Calculated properties

1. NaLa₂AgTe₄ in P2/m: hybrid DFT (HSE06) volume per atom 33 Å3/atom
2. PdNi₂Sn in P4/mmm: DFT-LDA volume per atom 13 Å3/atom